First-principles data

AM05 gives KCaSb (space group #129) a volume of 38.4 Å³/atom.